Calculated properties

Within r²SCAN on HSE06 geometries, a pair made of a substitutional tantalum impurity at the hafnium site and a substitutional lanthanum impurity at the hafnium site (TaHf–LaHf) in monoclinic hafnia (charge -1, spin 1/2, about C1 symmetry, nucleus: Hf with 7 O at 2.05 to 2.23 Å, 3.39 Å from the atom with the most spin) (remark: hardly checked against measurements for such a metal; the isotropic part lacks core polarization) is found to have an isotropic hyperfine coupling constant of ¹⁷⁷Hf of 21.3 MHz and a dipolar ¹⁷⁷Hf hyperfine coupling constant T (A∥ = a_iso + 2T) of -0.33 MHz.